{"compound": "palladium germanide Pd₄Ge", "space_group": "P4/nbm", "method": "PET-OMAD-S (machine-learned potential)", "lowest optical phonon at the zone centre (negative if imaginary) [cm⁻¹]": 64.95}
{"compound": "MgZn₄STe₄", "space_group": "I4̄m2", "method": "SevenNet-l3i5 (machine-learned potential)", "lowest optical phonon at the zone centre (negative if imaginary) [cm⁻¹]": 39.79}
{"compound": "Sc4SeSTe4", "space_group": "Pm", "method": "PET-OMAD-S+D3(BJ) (machine-learned potential)", "lowest optical phonon at the zone centre (negative if imaginary) [cm⁻¹]": 64.95}
{"compound": "sodium mercury selenide NaHgSe", "space_group": "C2/m", "method": "MACE-MPA-0 (machine-learned potential)", "remark": "doubtful: it relaxed to a cell whose proportions differ from the given one's by over 8%", "lowest optical phonon at the zone centre (negative if imaginary) [cm⁻¹]": 32.63}
{"compound": "lutetium magnesium fluoride LuMgF₅", "space_group": "C2/c", "method": "PET-OMat-S (machine-learned potential)", "lowest optical phonon at the zone centre (negative if imaginary) [cm⁻¹]": 35.45}
{"compound": "NbCu2Co", "space_group": "P4/mmm", "method": "DFT-PBEsol", "lowest optical phonon at the zone centre (negative if imaginary) [cm⁻¹]": 111.4}
{"compound": "intermetallic PtNiAl₂", "space_group": "I4̄m2", "method": "DFT (LDA)", "lowest optical phonon at the zone centre (negative if imaginary) [cm⁻¹]": 150.6}
{"compound": "intermetallic Pt₂CoAl₄", "space_group": "P4/mmm", "method": "MACE-MPA-0 (machine-learned potential)", "lowest optical phonon at the zone centre (negative if imaginary) [cm⁻¹]": 87.87}
{"compound": "CsKGe₂Bi₂", "space_group": "P3m1", "method": "DFT-PBEsol", "lowest optical phonon at the zone centre (negative if imaginary) [cm⁻¹]": 28.37}
{"compound": "tin silicide Sn₂Si₅", "space_group": "R3m", "method": "PET-OMat-S (machine-learned potential)", "lowest optical phonon at the zone centre (negative if imaginary) [cm⁻¹]": 37.59}
{"compound": "Al₄As₃Sb", "space_group": "R3m", "method": "PET-MAD-S 1.6 (machine-learned potential)", "lowest optical phonon at the zone centre (negative if imaginary) [cm⁻¹]": 49.96}
{"compound": "intermetallic MoRhNi₂", "space_group": "P4/mmm", "method": "DFT-PBEsol", "lowest optical phonon at the zone centre (negative if imaginary) [cm⁻¹]": 145.7}
{"compound": "Pb₆SnSSe₆", "space_group": "R3m", "method": "DFT-PBEsol", "lowest optical phonon at the zone centre (negative if imaginary) [cm⁻¹]": 25.75}
{"compound": "intermetallic CoPd₄Zn", "space_group": "P4/mmm", "method": "DFT-PBEsol", "lowest optical phonon at the zone centre (negative if imaginary) [cm⁻¹]": 86.53}
{"compound": "C5H6O2", "space_group": "P21/c", "system": "at 3 GPa", "method": "HSE06+D3(BJ)", "lowest optical phonon at the zone centre (negative if imaginary) [cm⁻¹]": 53.64}
{"compound": "intermetallic Mn₅Pt", "space_group": "Pmmm", "method": "SevenNet-l3i5 (machine-learned potential)", "lowest optical phonon at the zone centre (negative if imaginary) [cm⁻¹]": 36.46}